Calculated properties

- TaV3O8 (space group Amm2, no. 38), -1% uniaxial strain along [010]: GGA-PBEsol density of states N(E) averaged over approximately EF ± 0.4 eV 0.405 states/eV per atom, spin polarisation of the electronic states near the Fermi level 79.88 %, maximum local spin moment 1.613 μB, strain energy 0.574 meV/atom, applied uniaxial stress (σ > 0 for tension) -1.494 GPa
- Ba2TiPbO6 (space group Amm2, no. 38): r²SCAN cell length a 8.159 Å, lattice parameter b 5.951 Å, length of lattice vector c 6.013 Å, volumetric mass density 7.119 g/cc, mean NN distance 2.131 Å, distance from barium to the closest atom in its first coordination shell 2.822 Å
- HfZrN2F2 (space group P-4m2), +2% uniaxial strain along [110]: GGA-PBEsol lowest optical phonon frequency at Γ (imaginary shown as negative) 95.79 cm⁻¹, average electronic part of the relative permittivity 6.467
- rutile TiO2 (space group P42/mnm, no. 136): r²SCAN lowest optical phonon frequency at Γ (imaginary shown as negative) 110.2 cm⁻¹
- Cu2In3Sn (space group Amm2, no. 38): GGA-PBEsol density of states N(E) averaged over approximately EF ± 0.2 eV 0.372 states/eV per atom
- Ca2OsGaO6 (space group Fm-3m, no. 225): GGA-PBEsol (remark: not the ground state) ΔEf -2.02 eV/atom
- C15 Be2Ti, at 9 GPa: SevenNet-l3i5 (machine-learned potential) bulk modulus B 160 GPa
- CdHgSeTe (space group P3m1): PET-OMAD-S (machine-learned potential) C44 10.88 GPa, VRH Poisson's ratio 0.370, vL (polycrystal) 2.969 km/s, shear sound speed (polycrystalline) 1.349 km/s, Debye temperature derived from elastic moduli 143.4 K
- FeCo2Ni (space group P4/mmm, no. 123): GGA-PBEsol ΔEf -0.02 eV/atom
- Y5Pb3 (space group P63/mcm, no. 193), +1% biaxial strain in the (10-10) plane: GGA-PBEsol atomic volume 28.8 Å³/atom
- MgAg6Cl8 (space group Fm-3m, no. 225): PW91 harmonic average of the effective mass of holes over crystal directions 0.694 m_0
- Li2TiO3 (space group C2/c, no. 15), -1.6% biaxial strain in the (001) plane: GGA-PBE atomic volume 8.6 Å³/atom